Relaxed structures from a DFT study of an O vacancy near the interface of GeO2 on Ge(111)

They can include metastable forms and reference structures, such as a clean host or a free molecule. Learned potentials proposed many of the starting structures, and made any amorphous part.

A periodic cell (Ge119H4O63), relaxed in r2SCAN:
186
Lattice="12.0419 0 0 -2.007 10.4286 0 0.332 0.7601 27.855" pbc="T T T"
Ge 4.216 0.214 0.793
Ge 6.2 3.693 0.808
Ge 2.107 3.63 0.936
Ge 4.118 7.231 0.864
Ge 11.927 0.308 0.982
Ge -0.005 7.16 0.972
Ge 10.109 3.762 1.134
Ge 8.149 0.245 1.175
Ge 8.187 7.286 1.207
Ge 0.034 9.564 1.478
Ge 4.166 2.531 1.63
Ge 2.101 6.029 1.59
Ge 6.108 6.04 1.611
Ge 0.08 2.585 1.829
Ge 4.097 9.476 1.798
Ge 8.105 2.583 1.86
Ge 10.115 6.041 1.983
Ge 8.093 9.539 2.052
Ge 4.136 2.536 4.125
Ge 2.092 6.025 4.09
Ge 6.113 6.018 4.115
Ge 0.081 9.535 4.054
Ge 4.107 9.503 4.242
Ge 0.102 2.568 4.266
Ge 8.107 2.586 4.3
Ge 10.129 6.027 4.393
Ge 8.12 9.519 4.44
Ge 4.092 4.864 4.939
Ge 2.115 1.388 4.997
Ge 2.059 8.342 4.965
Ge 6.1 1.394 5.056
Ge 10.124 1.439 5.113
Ge 0.132 4.879 5.074
Ge 8.066 4.9 5.106
Ge 6.081 8.3 5.069
Ge 10.166 8.372 5.107
Ge 4.088 4.856 7.41
Ge 2.105 1.384 7.479
Ge 6.109 1.399 7.507
Ge 10.128 1.428 7.546
Ge 0.125 4.866 7.519
Ge 2.075 8.336 7.457
Ge 6.088 8.311 7.519
Ge 8.073 4.892 7.557
Ge 10.142 8.355 7.568
Ge 4.101 0.229 8.291
Ge 2.123 3.697 8.332
Ge 6.047 3.717 8.33
Ge 10.114 3.759 8.311
Ge 4.065 7.145 8.294
Ge 0.095 7.17 8.348
Ge 6.112 10.647 8.292
Ge 12.124 0.252 8.357
Ge 8.095 7.203 8.393
Ge 10.107 3.767 10.748
Ge 6.129 10.648 10.736
Ge 2.116 10.657 10.741
Ge 2.135 3.703 10.81
Ge 6.033 3.712 10.79
Ge 4.079 7.129 10.76
Ge 0.09 7.154 10.795
Ge 10.113 10.681 10.821
Ge 8.076 7.194 10.877
Ge 8.076 2.565 11.444
Ge 0.068 2.613 11.546
Ge 0.11 9.49 11.51
Ge 4.117 9.458 11.486
Ge 4.085 2.488 11.73
Ge 2.082 6.014 11.684
Ge 6.044 5.998 11.709
Ge 10.102 6.054 11.666
Ge 8.095 9.522 11.705
Ge 8.075 2.592 13.843
Ge 0.128 9.437 13.923
Ge 4.158 9.429 13.903
Ge 0.06 2.64 13.979
Ge 10.068 6.034 14.137
Ge 6.016 5.923 14.218
Ge 2.048 6.018 14.177
Ge 8.085 9.523 14.215
Ge 4.072 2.376 14.264
Ge 6.238 1.264 14.749
Ge 10.056 1.52 14.699
Ge 1.897 1.266 14.765
Ge 8.075 4.804 14.829
Ge 2.164 8.404 14.832
Ge 10.175 8.391 14.827
Ge 6.061 8.273 14.934
Ge 3.947 4.689 15.015
Ge 0.011 4.903 14.986
O 6.907 0.78 16.337
H 8.2 4.628 16.336
O 1.233 1.081 16.428
O 9.903 2.174 16.36
O 10.588 8.588 16.575
O 2.445 8.838 16.556
O 6.007 8.289 16.722
O 3.696 4.499 16.784
Ge 0.291 5.275 17.437
Ge -1.331 10.136 17.377
O 1.567 6.491 17.512
O 6.1 5.673 17.692
Ge 5.249 7.216 17.912
Ge 2.781 7.685 17.863
O 9.091 10.499 17.945
Ge 6.968 1.304 17.987
Ge 10.142 1.539 17.955
O 6.278 2.915 17.972
O 1.182 3.936 18.194
Ge 2.925 3.864 18.208
O 10.967 5.901 18.354
O 3.285 2.175 18.477
O -0.129 10.006 18.635
O 8.573 1.258 18.665
Ge 6.757 4.417 18.717
O 8.502 4.49 18.737
O 10.993 2.789 18.823
O 4.051 10.554 18.862
Ge 9.532 5.783 19.334
O 8.577 7.256 19.253
Ge 2.488 0.979 19.499
O 3.548 4.875 19.514
O 5.74 7.762 19.514
O 2.465 8.368 19.453
Ge 3.096 9.855 20.125
Ge 7.316 7.939 20.261
O 7.619 9.65 20.336
O 1.151 1.573 20.43
Ge 11.777 2.578 20.38
O 6.193 4.386 20.379
O 1.748 10.873 20.566
Ge 4.541 4.601 20.926
O 9.904 5.524 21.008
O 0.274 4.079 21.06
O 10.472 1.881 21.315
O 4.056 9.628 21.551
O 0.377 6.775 21.669
Ge 7.888 10.709 21.686
O 7.246 7.137 21.83
O 3.971 3.237 21.86
Ge -0.636 5.334 21.888
O 4.549 6.016 21.933
O 0.228 9.551 22.575
O 9.217 9.961 22.555
O 6.41 10.831 22.594
Ge 5.903 6.659 22.843
Ge 0.796 7.925 22.898
O 2.499 7.966 23.243
Ge 3.891 9.029 23.18
H 11.097 5.002 23.325
O 2.067 1.845 23.391
H 8.595 0.701 23.498
Ge 3.386 2.986 23.482
O 5.253 8.05 23.668
Ge 0.033 10.62 23.949
O 6.395 5.434 24.034
O 2.78 4.478 24.171
O -0.113 7.48 24.333
Ge 9.151 9.801 24.271
O 3.962 10.319 24.368
O 8.728 8.142 24.532
O 4.635 2.401 24.574
O -1.362 10.287 24.917
O 7.969 10.905 24.939
O 1.276 10.336 25.15
Ge 4.783 0.788 25.276
O 9.955 3.122 25.747
Ge 2.93 5.081 25.801
Ge 6.181 5.49 25.781
Ge 0.422 6.782 25.822
O -0.134 5.125 25.903
O 9.229 5.795 25.874
O 2.155 6.643 25.93
Ge 8.491 7.357 26.052
O 4.527 5.533 26.291
O 6.791 7.041 26.326
Ge 10.119 1.49 26.355
Ge 10.347 4.624 26.57
O 6.85 4.277 26.876
O 5.18 0.931 26.957
O 2.359 3.979 27.03
O -0.154 7.798 27.1
O 11.666 1.347 27.164
H 4.432 8.153 27.203
O 8.709 1.002 27.259
O 8.943 8.421 27.345

A periodic cell (Ge119H4O63, charge +1, net moment 1 μB), relaxed in r2SCAN:
186
Lattice="12.0419 0 0 -2.007 10.4286 0 0.332 0.7601 27.855" pbc="T T T"
Ge 4.251 0.216 0.803
Ge 6.214 3.678 0.833
Ge 4.129 7.216 0.871
Ge 11.95 0.303 0.988
Ge 2.118 3.614 0.986
Ge 0.002 7.147 0.975
Ge 10.125 3.754 1.132
Ge 8.162 0.228 1.182
Ge 8.198 7.274 1.192
Ge 0.06 9.556 1.46
Ge 2.11 6.02 1.6
Ge 6.122 6.028 1.616
Ge 4.184 2.521 1.657
Ge 4.116 9.459 1.808
Ge 0.087 2.572 1.851
Ge 8.125 2.567 1.861
Ge 10.123 6.031 1.983
Ge 8.114 9.525 2.041
Ge 0.106 9.523 4.042
Ge 4.159 2.523 4.142
Ge 2.108 6.016 4.098
Ge 6.132 6.003 4.117
Ge 4.127 9.489 4.247
Ge 0.117 2.552 4.283
Ge 8.128 2.569 4.299
Ge 10.143 6.011 4.392
Ge 8.143 9.502 4.429
Ge 4.109 4.853 4.94
Ge 2.137 1.372 4.995
Ge 2.079 8.333 4.966
Ge 6.123 1.378 5.058
Ge 10.139 1.418 5.113
Ge 0.148 4.866 5.074
Ge 8.084 4.881 5.101
Ge 6.105 8.289 5.058
Ge 10.19 8.359 5.091
Ge 4.109 4.843 7.408
Ge 2.136 1.366 7.476
Ge 6.135 1.382 7.506
Ge 10.146 1.407 7.543
Ge 0.147 4.849 7.517
Ge 8.094 4.871 7.549
Ge 2.099 8.327 7.456
Ge 6.113 8.299 7.503
Ge 10.167 8.341 7.549
Ge 0.109 0.237 8.331
Ge 2.147 3.678 8.326
Ge 6.068 3.699 8.321
Ge 10.135 3.738 8.301
Ge 4.095 7.135 8.277
Ge 0.118 7.156 8.328
Ge 2.126 10.645 8.301
Ge 6.132 10.626 8.293
Ge 8.118 7.186 8.361
Ge 10.129 3.743 10.736
Ge 4.115 7.116 10.739
Ge 6.151 10.624 10.74
Ge 2.161 3.68 10.805
Ge 6.054 3.687 10.78
Ge 0.113 7.142 10.769
Ge 8.103 7.176 10.836
Ge 2.156 10.645 10.759
Ge 10.148 10.67 10.785
Ge 8.096 2.544 11.433
Ge 0.091 2.59 11.534
Ge 4.149 9.426 11.517
Ge 0.136 9.479 11.478
Ge 2.114 6.005 11.631
Ge 10.121 6.04 11.622
Ge 6.079 5.977 11.675
Ge 8.142 9.5 11.652
Ge 4.112 2.48 11.755
Ge 8.101 2.554 13.831
Ge 0.17 9.431 13.883
Ge 0.091 2.608 13.967
Ge 4.198 9.379 13.954
Ge 2.106 6.016 14.105
Ge 10.101 6.019 14.082
Ge 8.174 9.5 14.146
Ge 6.064 5.873 14.184
Ge 4.109 2.37 14.312
Ge 10.079 1.479 14.668
Ge 1.932 1.246 14.763
Ge 6.276 1.224 14.766
Ge 8.132 4.768 14.811
Ge 6.186 8.219 14.85
Ge 2.164 8.383 14.839
Ge 10.245 8.36 14.807
Ge 0.066 4.905 14.866
Ge 3.973 4.71 15.028
O 6.935 0.653 16.34
O 9.809 2.043 16.347
H 8.233 4.61 16.327
O 1.244 1.039 16.417
O 10.674 8.532 16.564
O 2.229 8.8 16.59
O 6.336 8.21 16.694
O 3.614 4.716 16.803
Ge 0.143 5.331 17.283
Ge -1.299 10.089 17.356
O 6.218 5.48 17.821
O 10.473 5.531 17.778
O 9.062 10.322 17.824
Ge 10.141 1.37 17.904
O 0.81 6.817 17.921
Ge 7.011 1.141 17.993
O 6.376 2.78 17.992
Ge 6.507 7.17 18.027
Ge 2.367 7.652 17.962
O 1.109 4.069 18.084
Ge 2.845 3.955 18.174
O 3.215 2.258 18.374
O 8.611 1.051 18.69
O 11.052 2.611 18.708
O -0.22 10.098 18.732
Ge 6.766 4.184 18.91
O 4.035 10.456 18.867
O 8.188 7.144 18.967
Ge 9.459 5.779 19.14
O 8.47 4.345 19.235
Ge 2.469 1.103 19.487
O 5.85 7.889 19.489
O 3.398 4.895 19.558
O 2.308 8.42 19.559
Ge 3.032 9.887 20.153
Ge 11.747 2.645 20.303
O 3.77 0.601 20.527
O 1.242 1.853 20.473
O 6.009 4.163 20.468
Ge 7.333 7.99 20.454
O 7.989 9.569 20.461
O 10.066 6.335 20.651
O -0.062 4.297 20.759
Ge 4.377 4.574 20.96
O 10.508 1.915 21.301
O 4.008 9.674 21.577
Ge 11.314 5.613 21.695
O 0.564 6.803 21.701
Ge 8.098 10.733 21.787
O 3.756 3.259 21.908
O 4.535 6.041 21.887
O 7.279 6.979 21.855
O 6.555 10.699 22.582
O 0.378 9.581 22.66
O 9.451 10.107 22.688
Ge 5.864 6.593 22.876
H 10.731 5.235 23.032
Ge 0.911 7.938 22.967
Ge 3.943 9.058 23.209
O 2.602 7.947 23.36
H 6.643 10.953 23.514
O 2.017 1.823 23.572
Ge 3.33 2.973 23.57
O 5.348 8.085 23.597
O 6.32 5.359 24.044
Ge 0.098 10.584 24.077
O 2.777 4.489 24.24
O -0.068 7.451 24.334
Ge 9.256 9.789 24.385
O 4.059 10.345 24.393
O 8.751 8.137 24.51
O 4.667 2.394 24.553
O 8.035 10.888 24.97
O -1.247 10.145 25.083
O 1.384 10.317 25.233
Ge 4.87 0.809 25.309
O 9.937 3.107 25.747
Ge 6.17 5.452 25.808
O 9.233 5.771 25.843
Ge 0.419 6.752 25.843
O -0.136 5.096 25.868
Ge 2.923 5.077 25.874
O 2.15 6.636 26.006
Ge 8.494 7.328 26.027
O 4.528 5.527 26.344
O 6.788 7.025 26.262
Ge 10.125 1.491 26.381
Ge 10.352 4.608 26.564
O 6.864 4.256 26.893
O 5.271 1.006 26.98
O 2.357 3.956 27.079
O -0.192 7.752 27.115
O 11.679 1.37 27.175
H 4.444 8.146 27.211
O 8.713 0.976 27.262
O 8.931 8.4 27.318

A periodic cell (Ge119H4O63, charge +2), relaxed in r2SCAN:
186
Lattice="12.0419 0 0 -2.007 10.4286 0 0.332 0.7601 27.855" pbc="T T T"
Ge 4.21 0.23 0.789
Ge 6.182 3.681 0.846
Ge 4.094 7.215 0.861
Ge 11.919 0.304 0.975
Ge 2.088 3.611 0.977
Ge -0.029 7.153 0.974
Ge 10.083 3.755 1.147
Ge 8.135 0.226 1.162
Ge 8.167 7.283 1.198
Ge 0.026 9.564 1.454
Ge 2.077 6.019 1.591
Ge 6.089 6.038 1.613
Ge 4.149 2.528 1.666
Ge 0.052 2.574 1.841
Ge 4.081 9.466 1.777
Ge 8.088 2.562 1.861
Ge 10.09 6.039 1.983
Ge 8.083 9.535 2.039
Ge 0.069 9.543 4.033
Ge 4.121 2.541 4.149
Ge 2.07 6.028 4.092
Ge 6.093 6.025 4.116
Ge 4.089 9.507 4.219
Ge 0.079 2.565 4.277
Ge 8.086 2.582 4.295
Ge 10.108 6.03 4.391
Ge 8.106 9.522 4.425
Ge 4.074 4.875 4.94
Ge 2.043 8.353 4.942
Ge 2.098 1.39 4.997
Ge 6.085 1.389 5.048
Ge 6.063 8.316 5.049
Ge 10.097 1.437 5.105
Ge 0.109 4.879 5.069
Ge 8.046 4.899 5.091
Ge 10.154 8.381 5.083
Ge 4.073 4.877 7.41
Ge 2.06 8.363 7.43
Ge 2.093 1.395 7.482
Ge 6.094 1.405 7.493
Ge 10.093 1.437 7.534
Ge 0.1 4.872 7.515
Ge 8.053 4.902 7.539
Ge 6.067 8.341 7.498
Ge 10.129 8.375 7.542
Ge 4.097 0.246 8.297
Ge 8.091 0.236 8.311
Ge 12.094 0.275 8.321
Ge 2.107 3.714 8.317
Ge 6.033 3.719 8.306
Ge 10.083 3.761 8.301
Ge 0.087 7.187 8.304
Ge 4.046 7.178 8.263
Ge 8.075 7.225 8.336
Ge 10.069 3.77 10.741
Ge 0.09 7.189 10.742
Ge 4.062 7.178 10.723
Ge 12.082 0.294 10.776
Ge 2.123 3.729 10.796
Ge 6.018 3.708 10.764
Ge 8.057 7.227 10.807
Ge 2.121 10.687 10.761
Ge 6.095 10.675 10.771
Ge 0.072 9.537 11.413
Ge 0.052 2.649 11.526
Ge 8.042 2.59 11.516
Ge 10.088 6.088 11.549
Ge 6.027 6.013 11.591
Ge 2.084 6.051 11.637
Ge 4.105 9.469 11.566
Ge 4.07 2.528 11.743
Ge 8.078 9.537 11.669
Ge 0.082 9.527 13.803
Ge 8.043 2.594 13.951
Ge 0.057 2.687 13.963
Ge 10.071 6.103 13.993
Ge 4.165 9.412 14.026
Ge 5.976 5.924 14.067
Ge 2.078 6.074 14.131
Ge 8.08 9.531 14.182
Ge 4.087 2.437 14.301
Ge 1.917 1.338 14.729
Ge 10.07 1.526 14.668
Ge 8.062 4.916 14.738
Ge 10.182 8.428 14.738
Ge 2.049 8.468 14.765
Ge 6.204 1.247 14.87
Ge 0.013 5.014 14.856
Ge 6.128 8.178 14.934
Ge 3.963 4.767 15.062
O 1.281 1.138 16.436
O 9.933 2.12 16.357
O 6.654 0.629 16.511
O 8.115 5.234 16.533
O -1.362 8.6 16.518
O 1.97 9.039 16.493
O 6.27 7.869 16.736
H 9.047 5.184 16.831
O 3.863 4.762 16.893
Ge 0.102 5.549 17.282
Ge -1.296 10.163 17.27
O 6.566 3.063 17.72
Ge 10.195 1.493 17.937
O 10.451 5.549 17.863
Ge 7.018 1.389 18.024
O 1.153 4.292 17.969
Ge 6.509 6.751 18.033
Ge 1.383 8.578 18.042
O 9.213 10.476 18.021
O 0.688 7.012 18.125
Ge 2.868 4.124 18.197
O 3.174 2.385 18.45
O 0.129 9.975 18.471
O 8.639 1.105 18.61
O 11.012 2.782 18.774
Ge 6.77 4.41 18.804
O 8.273 7.131 19.045
O 6.051 0.798 19.32
Ge 9.485 5.776 19.299
O 2.592 8.706 19.269
O 8.438 4.39 19.381
O 5.823 7.678 19.408
Ge 2.539 1.14 19.491
O 3.344 5.035 19.605
O 1.015 1.416 20.229
Ge 3.137 10.08 20.218
Ge 11.734 2.564 20.346
O 5.904 4.077 20.289
Ge 7.252 7.964 20.384
O 7.72 9.613 20.413
O 1.67 10.967 20.627
O 10.306 6.179 20.741
O 0.254 4.093 20.923
Ge 4.376 4.609 20.948
O 10.457 1.885 21.306
O 4.018 9.55 21.59
O 0.77 6.688 21.75
O 3.689 3.279 21.839
Ge -0.483 5.456 21.771
O 7.304 6.992 21.824
Ge 7.953 10.71 21.771
O 4.597 6.013 21.944
O 0.396 9.465 22.624
O 9.309 10.002 22.607
O 6.44 10.796 22.613
Ge 5.943 6.596 22.897
Ge 0.988 7.861 23.021
H 10.979 5.07 23.106
Ge 3.991 9.038 23.27
O 2.008 1.746 23.403
Ge 3.275 2.948 23.504
O 2.66 7.931 23.479
H 6.585 11.055 23.538
O 5.418 8.092 23.618
Ge 0.086 10.53 23.992
O 6.426 5.369 24.055
O 2.67 4.421 24.222
O -0.056 7.374 24.331
Ge 9.201 9.76 24.327
O 4.06 10.368 24.4
O 4.622 2.383 24.478
O 8.692 8.117 24.519
O 8.028 10.903 24.926
O -1.28 10.118 24.971
O 1.354 10.312 25.174
Ge 4.829 0.821 25.282
O 9.902 3.098 25.756
Ge 2.898 5.025 25.847
Ge 6.181 5.436 25.809
O -0.162 5.06 25.92
O 9.217 5.774 25.854
Ge 0.399 6.712 25.872
O 2.128 6.581 26.029
Ge 8.468 7.327 26.049
O 4.512 5.502 26.238
O 6.769 7.006 26.314
Ge 10.114 1.474 26.363
Ge 10.306 4.592 26.585
O 6.838 4.238 26.912
O 5.197 1.051 26.953
O 11.672 1.338 27.149
O 2.375 3.911 27.078
O -0.202 7.762 27.105
O 8.708 0.944 27.246
H 4.408 8.125 27.198
O 8.914 8.407 27.327

A periodic cell (Ge119H4O63, charge +1, net moment 1 μB), relaxed in r2SCAN:
186
Lattice="12.0419 0 0 -2.007 10.4286 0 0.332 0.7601 27.855" pbc="T T T"
Ge 4.179 0.216 0.787
Ge 6.155 3.695 0.844
Ge 2.057 3.631 0.94
Ge 4.072 7.233 0.859
Ge 11.889 0.315 0.994
Ge -0.052 7.168 0.958
Ge 10.059 3.767 1.141
Ge 8.103 0.249 1.181
Ge 8.138 7.292 1.213
Ge -0.006 9.571 1.47
Ge 4.116 2.534 1.63
Ge 2.052 6.035 1.579
Ge 6.06 6.048 1.619
Ge 0.03 2.593 1.833
Ge 4.054 9.478 1.795
Ge 8.062 2.585 1.87
Ge 10.071 6.05 1.977
Ge 8.05 9.546 2.052
Ge 0.037 9.552 4.045
Ge 4.086 2.549 4.122
Ge 2.044 6.04 4.079
Ge 6.064 6.034 4.118
Ge 4.06 9.517 4.235
Ge 0.051 2.584 4.265
Ge 8.059 2.601 4.301
Ge 10.085 6.044 4.386
Ge 8.072 9.533 4.437
Ge 4.042 4.88 4.929
Ge 2.064 1.407 4.988
Ge 6.052 1.408 5.043
Ge 2.013 8.358 4.951
Ge 10.072 1.454 5.102
Ge 0.086 4.896 5.064
Ge 8.022 4.917 5.096
Ge 6.032 8.319 5.061
Ge 10.121 8.391 5.093
Ge 4.039 4.882 7.4
Ge 2.027 8.363 7.44
Ge 2.05 1.415 7.468
Ge 6.06 1.422 7.489
Ge 10.068 1.453 7.527
Ge 0.079 4.89 7.506
Ge 8.028 4.917 7.544
Ge 6.036 8.338 7.509
Ge 10.096 8.383 7.551
Ge 8.064 0.242 8.283
Ge 4.049 0.261 8.264
Ge 12.061 0.285 8.325
Ge 2.076 3.729 8.325
Ge 6.002 3.739 8.306
Ge 10.067 3.781 8.291
Ge 0.051 7.195 8.321
Ge 4.013 7.172 8.281
Ge 8.048 7.233 8.362
Ge 10.063 3.791 10.726
Ge 4.029 7.163 10.747
Ge 2.056 10.706 10.708
Ge 6.069 10.678 10.73
Ge 12.043 0.299 10.781
Ge 2.092 3.749 10.808
Ge 5.991 3.735 10.763
Ge 0.047 7.189 10.763
Ge 8.028 7.228 10.838
Ge 8.034 2.596 11.434
Ge 0.033 9.541 11.418
Ge 0.028 2.651 11.533
Ge 4.042 9.498 11.46
Ge 10.056 6.087 11.606
Ge 4.043 2.53 11.72
Ge 6.006 6.024 11.658
Ge 2.033 6.064 11.69
Ge 8.038 9.547 11.684
Ge 8.048 2.631 13.836
Ge 0.026 9.519 13.812
Ge 4.053 9.504 13.877
Ge 0.025 2.681 13.972
Ge 10.027 6.067 14.064
Ge 5.986 5.959 14.151
Ge 2.007 6.095 14.199
Ge 8 9.542 14.203
Ge 4.051 2.455 14.265
Ge 1.888 1.331 14.732
Ge 10.03 1.539 14.675
Ge 10.116 8.415 14.737
Ge 6.213 1.32 14.761
Ge 8.05 4.853 14.801
Ge 5.925 8.303 14.849
Ge 2.025 8.519 14.776
Ge 3.934 4.782 15.016
Ge -0.045 4.958 14.952
O 6.937 0.777 16.316
H 8.214 4.688 16.308
O 1.274 1.109 16.443
O 9.945 2.137 16.366
O 10.642 8.577 16.502
O 2.065 9.249 16.459
O 5.547 8.203 16.613
O 3.765 4.622 16.794
Ge -1.304 10.125 17.272
Ge 0.161 5.4 17.395
O 1.119 6.91 17.421
O 6.241 5.598 17.705
Ge 6.612 7.344 17.744
Ge 1.472 8.513 17.911
Ge 7.055 1.278 17.968
Ge 10.217 1.514 17.951
O 6.378 2.885 17.995
O 9.198 10.467 18
O 1.228 4.189 18.12
Ge 2.951 3.997 18.184
O 3.246 2.253 18.38
O 0.15 9.863 18.425
O 10.948 5.883 18.502
O 8.661 1.149 18.645
O 11.078 2.779 18.789
Ge 6.837 4.362 18.787
O 8.573 4.417 18.926
O 4.089 10.603 18.88
Ge 2.609 1.013 19.418
O 6.092 7.769 19.397
O 2.422 8.47 19.358
O 3.536 4.876 19.568
Ge 9.616 5.657 19.581
O 8.806 7.21 19.597
O 1.077 1.292 20.142
Ge 3.172 9.873 20.126
Ge 11.874 2.523 20.33
O 6.202 4.345 20.419
O 7.768 9.669 20.441
Ge 7.47 7.961 20.467
O 1.815 10.926 20.529
Ge 4.556 4.618 20.948
O 0.544 3.949 21.012
O 10.101 5.233 21.189
O 10.582 1.918 21.324
O 4.09 9.505 21.53
O 0.489 6.697 21.668
Ge 7.985 10.769 21.767
O 3.972 3.258 21.882
Ge -0.359 5.161 21.947
O 4.576 6.059 21.919
O 7.279 7.139 21.993
O 0.248 9.497 22.546
O 9.305 10.034 22.646
O 6.463 10.909 22.593
Ge 5.883 6.646 22.924
Ge 0.818 7.878 22.909
Ge 3.89 9.018 23.212
O 2.081 1.79 23.313
O 2.513 7.95 23.287
H -0.496 4.772 23.395
H 8.601 0.739 23.517
Ge 3.36 2.976 23.488
O 5.249 8.057 23.728
Ge 0.045 10.577 23.922
O 6.328 5.378 24.07
O 2.708 4.45 24.177
O -0.136 7.426 24.304
O 3.968 10.385 24.3
Ge 9.185 9.805 24.356
O 4.591 2.417 24.609
O 8.723 8.15 24.553
O -1.302 10.255 24.966
O 7.977 10.904 24.968
O 1.312 10.293 25.093
Ge 4.782 0.793 25.271
O 9.91 3.122 25.751
Ge 2.878 5.058 25.811
Ge 6.135 5.462 25.819
Ge 0.379 6.768 25.825
O -0.185 5.117 25.915
O 9.174 5.785 25.874
O 2.112 6.625 25.926
Ge 8.443 7.346 26.06
O 4.475 5.506 26.305
O 6.74 7.033 26.31
Ge 10.081 1.501 26.38
Ge 10.293 4.622 26.581
O 6.813 4.264 26.913
O 5.166 0.901 26.953
O 2.299 3.962 27.037
O -0.195 7.812 27.08
O 11.633 1.348 27.172
H 4.395 8.153 27.198
O 8.662 1.007 27.264
O 8.89 8.418 27.347

A periodic cell (Ge119H4O63, charge +2), relaxed in HSE06:
186
Lattice="12.0419 0 0 -2.007 10.4286 0 0.332 0.7601 27.855" pbc="T T T"
Ge 4.211 0.238 0.807
Ge 6.181 3.686 0.869
Ge 4.099 7.225 0.878
Ge 11.925 0.315 0.995
Ge 2.081 3.63 1.006
Ge -0.022 7.17 0.984
Ge 10.092 3.767 1.143
Ge 8.14 0.243 1.176
Ge 8.167 7.282 1.213
Ge 0.031 9.578 1.479
Ge 2.08 6.038 1.615
Ge 6.09 6.042 1.635
Ge 4.147 2.538 1.678
Ge 4.088 9.479 1.791
Ge 0.051 2.585 1.863
Ge 8.099 2.577 1.876
Ge 10.1 6.047 1.989
Ge 8.087 9.54 2.046
Ge 0.077 9.553 4.049
Ge 2.079 6.045 4.107
Ge 6.1 6.032 4.128
Ge 4.125 2.553 4.156
Ge 4.095 9.521 4.234
Ge 0.083 2.575 4.294
Ge 8.098 2.595 4.308
Ge 10.119 6.039 4.397
Ge 8.112 9.53 4.433
Ge 4.08 4.885 4.947
Ge 2.107 1.401 5.004
Ge 2.051 8.366 4.962
Ge 6.092 1.406 5.055
Ge 10.105 1.444 5.117
Ge 0.122 4.892 5.075
Ge 8.056 4.911 5.098
Ge 6.07 8.322 5.051
Ge 10.161 8.39 5.088
Ge 4.083 4.886 7.413
Ge 2.072 8.37 7.449
Ge 2.108 1.406 7.482
Ge 6.105 1.422 7.5
Ge 10.109 1.443 7.545
Ge 0.12 4.885 7.516
Ge 8.066 4.911 7.542
Ge 6.08 8.342 7.496
Ge 10.137 8.383 7.545
Ge 8.099 0.237 8.293
Ge 4.109 0.257 8.299
Ge 12.118 0.282 8.322
Ge 2.123 3.721 8.323
Ge 6.043 3.738 8.315
Ge 10.105 3.777 8.288
Ge 0.091 7.197 8.311
Ge 4.065 7.182 8.273
Ge 8.087 7.229 8.341
Ge 10.099 3.789 10.72
Ge 0.084 7.194 10.749
Ge 4.088 7.173 10.733
Ge 6.105 10.671 10.742
Ge 12.118 0.303 10.774
Ge 2.143 3.736 10.8
Ge 6.035 3.735 10.774
Ge 8.068 7.226 10.811
Ge 2.137 10.699 10.758
Ge 8.075 2.591 11.437
Ge 0.103 9.538 11.433
Ge 0.068 2.656 11.519
Ge 2.087 6.067 11.614
Ge 10.089 6.09 11.581
Ge 4.114 9.47 11.55
Ge 8.103 9.552 11.618
Ge 4.094 2.537 11.747
Ge 6.051 6.029 11.654
Ge 8.092 2.612 13.84
Ge 0.121 9.522 13.834
Ge 0.068 2.701 13.955
Ge 10.057 6.08 14.033
Ge 4.168 9.433 14.008
Ge 2.087 6.095 14.088
Ge 8.115 9.562 14.102
Ge 6.038 5.929 14.153
Ge 4.109 2.452 14.3
Ge 1.929 1.349 14.717
Ge 10.083 1.534 14.656
Ge 10.187 8.428 14.707
Ge 6.271 1.29 14.785
Ge 8.102 4.832 14.803
Ge 0.038 5.021 14.842
Ge 2.086 8.461 14.825
Ge 6.17 8.253 14.881
Ge 3.952 4.796 15.022
H 8.208 4.691 16.32
O 6.945 0.718 16.355
O 1.255 1.137 16.404
O 9.935 2.044 16.364
O 10.61 8.629 16.491
O 2.101 8.892 16.602
O 6.452 8.158 16.709
O 3.61 4.832 16.796
Ge -1.305 10.171 17.248
Ge 0.03 5.515 17.266
O 10.355 5.51 17.738
O 6.248 5.443 17.865
Ge 7.074 1.153 18.011
Ge 10.215 1.483 17.957
O 6.347 2.737 18.104
O 1.084 4.37 18.11
O 0.457 7.045 18.068
Ge 6.536 7.128 18.052
Ge 1.33 8.503 18.089
O 9.254 10.493 18.074
Ge 2.803 4.142 18.165
O 3.102 2.403 18.307
O 0.142 9.992 18.419
O 8.682 1.088 18.674
O 11.03 2.774 18.784
O 4.172 10.417 18.904
Ge 6.737 4.158 18.984
O 8.198 7.089 19.052
Ge 9.439 5.7 19.178
O 8.435 4.295 19.313
Ge 2.578 1.155 19.389
O 5.848 7.831 19.496
O 2.302 8.526 19.513
O 3.42 4.963 19.571
O 1.113 1.477 20.22
Ge 3.128 9.928 20.172
Ge 11.793 2.576 20.337
O 3.872 0.695 20.416
O 5.963 4.163 20.523
Ge 7.299 7.95 20.491
O 7.894 9.543 20.494
O 10.234 6.124 20.627
O 0.23 4.102 20.977
Ge 4.339 4.605 20.998
O 10.539 1.858 21.291
O 3.993 9.652 21.619
Ge -0.572 5.478 21.726
O 0.644 6.739 21.717
Ge 8.057 10.707 21.806
O 3.637 3.292 21.879
O 7.266 6.935 21.877
O 4.525 6.035 21.956
O 0.395 9.524 22.615
O 6.525 10.788 22.602
O 9.387 10.037 22.691
Ge 5.871 6.574 22.924
Ge 0.938 7.896 22.977
H 10.841 5.14 23.053
Ge 3.954 9.046 23.265
O 2.62 7.939 23.384
O 1.983 1.763 23.472
Ge 3.256 2.949 23.545
H 6.639 11.027 23.533
O 5.378 8.095 23.595
Ge 0.077 10.54 24.017
O 6.326 5.349 24.082
O 2.681 4.421 24.266
O -0.06 7.434 24.323
Ge 9.225 9.764 24.398
O 4.046 10.341 24.425
O 4.618 2.36 24.471
O 8.704 8.126 24.549
O -1.255 10.112 25.03
O 8.039 10.897 24.97
O 1.367 10.301 25.16
Ge 4.828 0.815 25.294
O 9.945 3.11 25.756
Ge 6.141 5.431 25.84
Ge 2.872 5.049 25.879
O -0.184 5.13 25.892
O 9.172 5.756 25.88
Ge 0.399 6.768 25.856
O 2.123 6.615 25.993
Ge 8.442 7.313 26.057
O 4.485 5.485 26.301
O 6.741 7.007 26.288
Ge 10.123 1.496 26.382
Ge 10.317 4.613 26.576
O 6.813 4.25 26.936
O 5.162 1.058 26.963
O 2.312 3.965 27.109
O -0.175 7.793 27.115
O 11.669 1.34 27.175
H 4.416 8.134 27.215
O 8.712 1.001 27.264
O 8.895 8.374 27.339
